First-principles data

Within r2SCAN, Ca3CuAu [#12] is found to have a 450 nm reflectance of 59 %, a 550 nm reflectance of 69 %, a 633 nm reflectance of 73 % and a 650 nm reflectance of 73 %.

Within r2SCAN, BaNiN [#62] is found to have a number of electrons in occupied 5p states per Ba atom of 6.0, a barium 5p band centre (filled states only, Fermi level at zero) of -13.39 eV, a number of electrons in occupied 3d states per Ni atom of 8.6, a nickel 3d band centre (filled states only, Fermi level at zero) of -2.14 eV, a number of electrons in occupied 2p states per N atom of 4.4 and a nitrogen 2p band centre (filled states only, Fermi level at zero) of -3.67 eV.

RbHgClF2 [#123] was studied in r2SCAN, where its absolute value of eQV_zz/h at the chlorine nucleus equals 29.6 MHz, its highest nuclear quadrupole resonance frequency of chlorine equals 14.8 MHz, its EFG tensor eigenvalue Vzz for F equals 12.2 ×10²¹ V/m² and its F quadrupolar asymmetry parameter ηQ equals 0.04.

Within r2SCAN, CoAuAl2 [P4/mmm] is found to have a 3d-projected local density of states at the Fermi level per eV per cobalt atom of 0.21, a 5d-projected local density of states at the Fermi level per eV per gold atom of 0.056 and a 3p-projected local density of states at the Fermi level per eV per aluminum atom of 0.13.

CeSnCl6 [#163] was studied in r²SCAN+rVV10, where its EFG tensor eigenvalue Vzz for Sn equals -0.34 ×10²¹ V/m², its Sn quadrupolar asymmetry parameter ηQ equals 0.00, its EFG tensor eigenvalue Vzz for Cl equals 8.32 ×10²¹ V/m², its Cl quadrupolar asymmetry parameter ηQ equals 0.35, its absolute value of eQV_zz/h at the chlorine nucleus equals 16.4 MHz and its highest nuclear quadrupole resonance frequency of chlorine equals 8.38 MHz.

Li(NH3)BH4 [#62] was studied in r²SCAN+rVV10, where its band-gap shift per unit pressure equals 119 meV/GPa, its calculated bandgap volume deformation potential αV equals -1.51 eV, its calculated volume deformation potential of the minimum direct band gap equals -1.51 eV and its bulk modulus equals 12.7 GPa.

Within r²SCAN+rVV10 shifted to the HSE06 gap, RbKTl2I4 [#10] is found to have a refractive index extrapolated to infinite wavelength of 2.00, an electronic part of the relative permittivity (εel) of 3.99, a n at 589 nm of 2.08, an optical anisotropy Δn in the long-wavelength limit of 0.009, a Δn(589 nm) of 0.013 and a νd of 16.

Within r²SCAN+rVV10, C6H4BrHgNO2 [#15] is found to have a H–C nearest-neighbor distance of 1.08 Å, a C–O nearest-neighbor distance of 1.25 Å, a N–C nearest-neighbor distance of 1.34 Å, a dNN(C–C) of 1.38 Å, a N–Hg nearest-neighbor distance of 2.26 Å and a Hg–Br nearest-neighbor distance of 2.65 Å.

Within r2SCAN, Cu3SbSe4 [#215] is found to have an ε2^inter(3 eV) of 8.2 and an ε2^inter(5 eV) of 7.9.

Cu3SnO4 [#121] was studied in r²SCAN+U, where its average net Bader charge per Cu atom equals 0.84 e, its average net Bader charge per Sn atom equals 2.33 e and its average net Bader charge per O atom equals -1.21 e.

Within r2SCAN, CaLaGe3 [Cmcm] is found to have a wavelength of the dip in reflectivity of 570 nm and a dip reflectivity R_dip of 43 %.

Within r2SCAN, Ti2TaZn6 [P6/mmm] is found to have a 3d-projected local density of states at the Fermi level per eV per titanium atom of 1.52, a 5d-projected local density of states at the Fermi level per eV per tantalum atom of 0.84 and a 3d-projected local density of states at the Fermi level per eV per zinc atom of 0.020.

Within r²SCAN+U, CsMn(CO3)2 [#2] is found to have a maximum sphere-projected spin moment of 3.42 μB.

Within r2SCAN, MgCoB4 [#55] is found to have a bulk modulus of 211 GPa.

Within r²SCAN+rVV10, AgPb5Cl12 [#12] is found to have a valence-band hole effective mass at an angle of 3° to a of 20 mₑ.

Sc3TiC2S2 [P3m1] was studied in r2SCAN, where its Re(ε) at 633 nm equals 14 and its optical dielectric constant (imaginary part, 633 nm) equals 9.6.

Within r2SCAN, LaYZn2As2O2 [P4mm] is found to have a number of electrons in occupied 5d states per La atom of 1.4, a mean energy of the filled lanthanum 5d states measured from the valence band edge of -4.25 eV, a number of electrons in occupied 4f states per La atom of 0.2, a mean energy of the filled lanthanum 4f states measured from the valence band edge of -3.20 eV, a number of electrons in occupied 4d states per Y atom of 1.3 and a mean energy of the filled yttrium 4d states measured from the valence band edge of -4.29 eV.

LiSrAl3N4 [#2] was studied in r2SCAN, where its elastic stiffness C45 equals 5.0 GPa, its elastic stiffness C46 equals -1.8 GPa and its elastic stiffness C56 equals -4.7 GPa.

Within r2SCAN, In6Ge2IrO8 [#225] is found to have an elastic stiffness C11 of 183 GPa, an elastic stiffness C12 of 92.7 GPa and an elastic stiffness C44 of 43.2 GPa.

Within r2SCAN, TbPtGa [Pnma] is found to have a density of states at the Fermi energy including spin-orbit interaction of 0.46 per eV per atom.

Ca2MnPt4Ga3 [#115] was studied in r2SCAN, where its modulus of rigidity equals 36.6 GPa, its Young's modulus equals 99.4 GPa, its Poisson coefficient equals 0.36, its density equals 10 g/cm^3, its bulk modulus equals 115 GPa and its universal anisotropy equals 0.27.

Within HSE06, ScV2O4 [#141] is found to have a calculated bandgap energy of 0.00 eV.

Within r2SCAN, Ti3Mo2 [#166] is found to have a volume per atom of 16.2 Å³ per atom.

Within r2SCAN, Ru5PtAl6 [#71] is found to have an average Bader volume of Ru of 21.6 Å^3, an average Bader volume of Pt of 23.1 Å^3 and an average Bader volume of Al of 4.8 Å^3.

Within r2SCAN, recoil-free γ-ray resonance absorption by tin-119 in MgSn2O5 [#63] is found to have an isomeric shift of Sn referred to CaSnO3 or SnO2 of 0.14 mm/s, a Sn quadrupole splitting of 0.45 mm/s, an EFG tensor eigenvalue Vzz for Sn of -5.21 ×10²¹ V/m² and a Sn quadrupolar asymmetry parameter ηQ of 0.57.

Within r2SCAN, ZrIr6Si4 [P-6m2] is found to have a modulus of rigidity of 106 GPa, a Young's modulus of 282 GPa, a Poisson coefficient of 0.33, a density of 14.2 g/cm^3, a bulk modulus of 274 GPa and a universal anisotropy of 0.05.

Within r²SCAN+U, Cu5MnF12 [C2/m] is found to have an electron m* (∥ b) of 2.0 mₑ and an electron effective mass along a of 2.1 mₑ.

Within r²SCAN+rVV10, Na3YSc2Te6 [#12] is found to have an electron density-of-states effective mass of 1.6 mₑ, an effective density of states in the conduction band at room temperature of 5e+19 cm^-3, an energy distance from the lowest conduction band to the next of 0.18 eV, an effective mass of holes of 0.46 mₑ, a valence band DOS mass of 0.95 mₑ and a valence-band effective DOS at room temperature of 2.3e+19 cm^-3.

ScMg5Ag6 [Immm] was studied in r2SCAN, where its electronic DOS at the Fermi energy equals 0.40 per eV per atom.

Li2SrGeO2S2 [C2] was studied in r2SCAN, where its splitting of the top two valence bands equals 0.04 eV.

Within r2SCAN, Cu2GeTeSe2 [Imm2] is found to have a modulus of rigidity of 28.9 GPa, a Young's modulus of 75.3 GPa, a Poisson coefficient of 0.30, a density of 5.79 g/cm^3, a bulk modulus of 63.1 GPa and a universal anisotropy of 0.76.

Within r²SCAN+U, NaMnAs2O7 [#5] is found to have an elastic stiffness C11 of 190 GPa, an elastic stiffness C12 of 55.8 GPa, an elastic stiffness C13 of 79.1 GPa, an elastic stiffness C22 of 130 GPa, an elastic stiffness C23 of 79.8 GPa and an elastic stiffness C33 of 169 GPa.